Calculated properties

1. SrHf2S4 (P2/m): r2SCAN, from the optical spectrum plasma energy of the free electrons 3.93 eV